Computed values

Crystal & Symmetry & Theory & Remark & Magnetic moment [Bohr magnetons per atom] \\
\hline
cubic LiRh$_2$Sb & Fm$\bar{3}$m, #225 & r2SCAN+rVV10 & - & 0.00 \\
Cu2Al & P63/mmc & r²SCAN & - & 0.00 \\
triclinic ZnInCl$_3$ & P1, #1 & r²SCAN & - & 0.00 \\
orthorhombic TaTe$_3$ & Cmcm, #63 & rev-vdW-DF2 & - & 0.00 \\
LaSe2 & Immm & r2SCAN+rVV10 & - & 0.00 \\
monoclinic Fe$_5$Ga$_2$Si & C2/m, #12 & r²SCAN & - & 1.59 \\
monoclinic K$_4$ThO$_4$ & C2/m, #12 & r²SCAN & - & 0.00 \\
trigonal Cs$_2$PaF$_6$ & P$\bar{3}$m1, #164 & r2SCAN+rVV10 & the magnetic order is undecided & 0.11 \\